In$_{5}$FeSc [P4/mmm, no. 123] by r²SCAN -> mean Bader atomic volume of scandium 13.2 Å3, mean Bader atomic volume of iron 15.2 Å3, mean Bader atomic volume of indium 24.8 Å3
GaRh$_{4}$V$_{3}$ [P2$_{1}$, no. 4] by r²SCAN -> mean Bader atomic volume of vanadium 9.6 Å3, mean Bader atomic volume of rhodium 17.1 Å3, mean Bader atomic volume of gallium 11.7 Å3
Pt$_{5}$RhSc$_{2}$ [Pbam, no. 55] by r²SCAN -> mean Bader atomic volume of scandium 9.1 Å3, mean Bader atomic volume of rhodium 15.9 Å3, mean Bader atomic volume of platinum 18.1 Å3
C8H8O4F2 [P-1] by r²SCAN+rVV10 -> mean Bader atomic volume of carbon 8.1 Å3, mean Bader atomic volume of hydrogen 5.5 Å3, mean Bader atomic volume of oxygen 14.8 Å3, mean Bader atomic volume of fluorine 13.9 Å3